| formula | symmetry | system | method | remark | result |
|---|---|---|---|---|---|
| Ga2Al2Te3S3 | Cm | - | rVV10 | - | volume 25.2 Å³/atom |
| CuAgSn2N2O2 | Pm | - | HSE06 | - | calculated band gap 1.24 eV |
| Zr5AlC2 | P-6m2 | - | PET-OMAD-S (machine-learned potential) | without LO-TO splitting | top optical phonon 560 cm-1 |
| 2H-silver | - | [11-20]–[0001] shear strain: +2.25% | PBEsol | without LO-TO splitting | top optical phonon 173 cm-1 |
| titanium vanadium nickel silicide (TiVNi2Si4) | P4/mmm | - | r²SCAN | - | net moment 0.14 μB/atom |
| SiHF3 | Cmc21 | at 6 GPa | r2SCAN+rVV10 | - | calculated band gap 9.01 eV |
| Sc4TiNbIn6 | I4/mmm | - | optB86b-vdW | - | density of states within about 0.4 eV of the Fermi level 0.845 states/eV per atom; largest spin moment on one atom 0.000 μB |
| intermetallic SrHfPt | P4/nmm | - | r²SCAN | - | volume 27.1 Å³/atom |
| intermetallic CaCu2Ag2 | I4/mmm | - | PET-OMat-S (machine-learned potential) | - | energy of formation -0.08 eV/atom |
| B4AlSb3As2 | Imm2 | +2.25% uniaxial strain along [001], other dimensions held | PET-MAD-S 1.6 (machine-learned potential) | - | lowest optical phonon at the zone centre (negative if imaginary) 79.40 cm⁻¹ |
| gallium germanide (Ga3Ge) | Fm-3m | - | r2SCAN+rVV10 | doubtful: the k-mesh, or the interpolation on it, may be too coarse | density of states within about 0.2 eV of the Fermi level 0.343 states/eV per atom; mean Fermi velocity 13.78 10⁵ m/s |
| lanthanum hafnium zirconium germanide (La4Hf3ZrGe4) | C2/m | - | MACE-MPA-0 (machine-learned potential) | - | transverse speed of sound in a polycrystal 1.906 km/s; elastic Debye temperature 215.0 K |
| intermetallic Mn2CoAl | F-43m | [110]–[001] shear strain: +4.5% | HSE06 | - | calculated band gap 0.00 eV |
| zirconium molybdenum silicide (Zr5MoSi4) | P4/m | - | vdW-DF3-opt1 | - | volume 17.6 Å³/atom |
| Y4CNS2 | P2/m | - | PET-OMat-S (machine-learned potential) | - | bulk modulus 108 GPa |
| zirconium vanadium boride (ZrVB4) | P6/mmm | - | r²SCAN | - | density 5.709 g/cm³; mean distance to the nearest neighbour 1.992 Å; lattice constant a 3.076 Å; lattice constant c 6.583 Å; mean distance from the Zr site to its 12 nearest neighbours 2.527 Å |
| BaCaIn2Al2Te8 | P422 | - | r²SCAN | - | static permittivity 12.3 |
| Ti2CAs | R3m | - | PBEsol | - | bulk modulus 177 GPa |
| intermetallic Mn3Ga2Al | Cmmm | - | LDA | - | density of states within about 0.2 eV of the Fermi level 0.549 states/eV per atom; spin polarisation near the Fermi level -29.63 %; largest spin moment on one atom 2.385 μB |
| Sn2Cd2SSe3 | R3m | - | PBEsol | - | lowest optical phonon at the zone centre (negative if imaginary) 48.94 cm⁻¹ |
| GeBiTe2Se | C2 | biaxially strained by +1% in the (001) plane, cell otherwise fixed | HSE06+D3(BJ) | without LO-TO splitting | top optical phonon 311 cm-1 |
| molybdenum aluminum silicide (MoAlSi) | Fdd2 | cell parameters taken from TaAlSi | HSE12s+SOC | - | density of states within about 0.2 eV of the Fermi level 0.504 states/eV per atom |
| barium calcium cadmium antimonide (BaCaCdSb2) | Cmc2_1 | - | PBEsol | - | volume 32.0 Å³/atom |
| barium zincate (BaZnO2) | Cmcm | biaxially strained by +2% in the (010) plane, cell otherwise fixed | DD-r2SCANH | - | calculated smallest direct gap 4.732 eV |
| Mg6IrAg2 | P-3m1 | - | r²SCAN | - | phonon-limited resistivity at 300 K 8.6 μΩ cm |
| scandium gallium oxide (Sc6Ga2O) | Fm-3m | - | r²SCAN | doubtful: the average over energy may be far from the value at the Fermi level itself, and can even change the other way | density of states within about 0.2 eV of the Fermi level 1.055 states/eV per atom |
| intermetallic NbCu2 | Immm | - | PBEsol | - | calculated band gap 0.00 eV |
| intermetallic CaMgAu2 | P4/mmm | [100]–[001] shear strain: +3.6% | HISS | - | calculated band gap 0.00 eV |
| tungsten silicide (WSi) | P4/nmm | - | r2SCAN-L | - | volume 14.1 Å³/atom |
| intermetallic Hf2Au3 | P4/nmm | - | HSE06 | - | calculated band gap 0.00 eV |
| Al3GaP2Sb2 | Pm | - | HSE06 | - | density 3.865 g/cm³; mean distance to the nearest neighbour 2.449 Å; lattice constant a 6.737 Å; lattice constant b 4.095 Å; lattice constant c 7.103 Å; β of the conventional cell 90.08 ° |
| Ca3Zn3S5Se | P3m1 | - | r²SCAN | - | calculated smallest direct gap 2.204 eV |